Within r2SCAN+rVV10, luzonite-type In3GaAs4 (P-43m) is found to have a volume of 26.6 Å³ per atom.
Ag2MnGeTe4 (I-42m) was studied in r²SCAN, where its volume equals 31.4 Å³ per atom.